Crystal, Space group, Case, Method, Result
La2Ir, P42/mnm, -, r²SCAN, width of the hyperbolic frequency range 0.00 eV; average interband ε₂ between 800 and 2500 nm 28
Mg4ZrAu5, P4/mmm, -, r²SCAN, perceptual lightness L* 90; a* value 0.00; b* 5; C* 5
Ba2RhF8, C2/m, -, r²SCAN, D_calc 4.46 g/cm3
DyIr2Si2, P4/nmm, Mössbauer hyperfine parameters of 193Ir, r²SCAN, mean isomer shift δ with respect to metallic iridium 0.74 mm/s